DFT results

- tetragonal Co5MnPd2 (#139): MS-B86bl (remark: doubtful: it includes the strain energy of another functional's geometry) enthalpy of formation -0.07 eV atom⁻¹
- orthorhombic Ag3AlIn2Zr6 (#65): DFT (r2SCAN) enthalpy of formation -0.24 eV atom⁻¹
- orthorhombic AgAuO2 (#53): DFT (LDA) (remark: doubtful: it relaxed to a cell whose proportions differ from the given one's by over 8%) enthalpy of formation -0.29 eV atom⁻¹
- orthorhombic Cu3Si2Y (#65): DFT (r2SCAN) enthalpy of formation -0.41 eV atom⁻¹
- CaNiGeH (P4/nmm): hybrid DFT (HSE06) (remark: doubtful: it includes the strain energy of another functional's geometry) enthalpy of formation -0.51 eV atom⁻¹
- Cs2SF4Cl2 (I4/m): DFT-PBEsol enthalpy of formation -1.83 eV atom⁻¹
- monoclinic Li4N4SnTi (#12): DFT-PBEsol enthalpy of formation -0.72 eV atom⁻¹
- tetragonal At2Cs2ORb2 (#139): DFT (r2SCAN) enthalpy of formation -1.55 eV atom⁻¹
- monoclinic In4S2SeTe (#8): rVV10 enthalpy of formation -0.48 eV atom⁻¹
- rhombohedral CdMg2Se4Zn (#160): hybrid DFT (HSE06) enthalpy of formation -1.10 eV atom⁻¹
- orthorhombic AsF6O2Pt (#65): r2SCAN+rVV10 enthalpy of formation -1.18 eV atom⁻¹
- orthorhombic Mg3Se4Zn (#38): PET-OMat-S (machine-learned potential) enthalpy of formation -1.11 eV atom⁻¹
- tetragonal AlMgPt6 (#123): MACE-MPA-0 (machine-learned potential) enthalpy of formation -0.64 eV atom⁻¹
- CoRh2Ni (I-4m2): DFT (LDA) (remark: doubtful: it includes the strain energy of another functional's geometry) enthalpy of formation 0.11 eV atom⁻¹
- LuBi2O4Cl (P4/mmm): r2SCAN+D3(BJ)-ATM enthalpy of formation -2.26 eV atom⁻¹
- monoclinic MnNb2O6 (#12): r2SCAN+rVV10 enthalpy of formation -2.75 eV atom⁻¹
- rhombohedral Be2HgS4Zn (#160): DFT (r2SCAN) enthalpy of formation -0.82 eV atom⁻¹
- monoclinic CrF5Li2O (#8): hybrid DFT (HSE06) enthalpy of formation -2.60 eV atom⁻¹
- BaLaCuSe4 (I4mm): MS1 enthalpy of formation -1.41 eV atom⁻¹
- rhombohedral Mg2S5Sn3 (#166): hybrid DFT (HSE06) enthalpy of formation -0.79 eV atom⁻¹
- orthorhombic Al3Ga2N4P (#44): DFT (r2SCAN) enthalpy of formation -0.96 eV atom⁻¹
- rhombohedral AlAs4In4Sb (#160): vdW-DF3-opt1 enthalpy of formation -0.19 eV atom⁻¹
- cubic Ba2P (#225): PET-OMat-S (machine-learned potential) enthalpy of formation -0.80 eV atom⁻¹
- rhombohedral Se2SnSr (#166): DFT (LDA) enthalpy of formation -1.22 eV atom⁻¹
- trigonal CdS4Te2Zn5 (#156): DFT-PBEsol enthalpy of formation -0.58 eV atom⁻¹
- clinocervantite (O2Sb): DFT-PBEsol enthalpy of formation -1.41 eV atom⁻¹; vs expt.: O2Sb (phase not stated): formation enthalpy = -1.568 eV/atom (298 K)
- monoclinic C3Si2 (#12): DFT (r2SCAN) enthalpy of formation 0.59 eV atom⁻¹
- Sc3AuGa2AlGe2 (Amm2): DFT-PBEsol enthalpy of formation -0.70 eV atom⁻¹
- tetragonal Ge3Ir2Pd (#123): r2SCAN+SOC enthalpy of formation 0.03 eV atom⁻¹
- hexagonal IrRh3 (#187): PET-OMat-S (machine-learned potential) enthalpy of formation 0.03 eV atom⁻¹
- rhombohedral CdMg2Te5Zn2 (#160): DFT (r2SCAN) enthalpy of formation -0.74 eV atom⁻¹
- tetragonal Ge3Hf4SiZr4 (#107): TM (remark: doubtful: it includes the strain energy of another functional's geometry) enthalpy of formation -0.73 eV atom⁻¹